According to r2SCAN, an In atom (neighbours O at 2.06, 2.10, 2.12, 2.15 and 2.33 Å; nearest metal Ga at 2.94 Å) in amorphous ternary oxide containing indium and gallium in a mole ratio of 1 to 5 (pristine, quenched model 7) (remark: not checked against measurements; a learned potential made the glass) has an In 1s binding energy shift in the initial-state approximation, relative to the In mean in the pristine film of 0.12 eV.
At the RPBE ΔSCF on r2SCAN+rVV10 geometries level, a Cl atom (bonded to Ga; one of 2 alike) of intact adsorbed GaCl3 on p(2×2)-O/Ir(111) (0.25 ML, fcc hollow) (areal coverage of 0.98 per square nanometer) (remark: its lab check passed, but had no case like this; at best metastable, as a reacted form is lower) shows a Cl 2p3/2 BE (vs. EF, one-point calibration to experiment) of 198.52 eV.
At the r2SCAN+rVV10 level, a surface Hf atom (bonded to 5 O, and to F of the adsorbate; 1.2 Å below the adsorbate-free surface's top heavy atom) beside reacted XeF2 (split into Xe (with no bond to the surface) and 2 × F (on Hf)) on hydroxylated m-HfO2(001) at a bridging OH coverage of 7.6 nm⁻² (areal coverage of 0.95 per square nanometer) (remark: other products may be lower) shows a Hf-O bond length (min) of 2.03 Å, a max. Hf-O bond distance of 2.17 Å and a hafnium–fluorine bond distance to the adsorbate of 1.99 Å.
At the ωB97M-V/SMD//B3LYP-D4 level, the first transition state in the aqueous cleavage of the Si-Si bond of SiH(OH)-SiH2 in the ring SiH(OH)(SiH2)5 (a cluster model of amorphous silicon) by F⁻ (3 further explicit waters, etchant at 1 mol/L, associative path; at this point: Si-F forms) shows a Wiberg bond order between the central Si and the leaving Si of 0.95, a q_IAO(central Si) of 0.76 e, an IAO partial charge of the leaving silicon atom of 0.18 e and a Wiberg index of the developing Si···F bond of 0.17.